Computed values

compound	functional	result
fourfold vacancy beside Ge and Sc in Y2O3 at Δμ(O) = −2 eV	VASP (PBEsol, Makov-Payne)	trap depth of the first electron 2.05 eV; optical trap depth of the first electron 3.76 eV; effective Hubbard U of the defect -0.871 eV
threefold vacancy beside two Sn in polar HfO2 at Δμ(O) = −4 eV	VASP (PBEsol, Makov-Payne)	trap depth of the first electron 2.64 eV; optical trap depth of the first electron 3.83 eV; binding energy 0.423 eV
threefold vacancy beside Si in ZrO2 at Δμ(O) = −3 eV	VASP (HSE06 single points, Freysoldt)	trap depth of the first electron 1.20 eV; relaxation energy (1st e⁻) 0.942 eV; optical trap depth of the first electron 2.14 eV; binding energy 0.896 eV